Calculated properties

| Formula | System | Functional | Remark | Defect binding energy at the domain wall, where positive values favor binding [eV] | Energy difference between the two domains (absolute value) [eV] |
|---|---|---|---|---|---|
| B substituting for Al at the 180° domain wall on (11-20) in wurtzite AlN | armchair inversion domain boundary, charge state 0, one defect per 107 Å² of wall area | r2SCAN on r2SCAN+rVV10 geometries | not checked against measurements | 0.219 | 0.000 |
| O-site vacancy at the (010)-plane 180° domain wall in Pca2₁ orthorhombic ZrO2 | defect with charge 0 at (0.25, 0.25, 0.25) of the nonpolar parent unit cell, 4-coordinate oxygen site, one per 54 Å² of a Pbca-like wall that reverses the tetragonal pattern and keeps the polar layers in register | r2SCAN on r2SCAN+rVV10 geometries | not checked against measurements | 0.020 | 0.000 |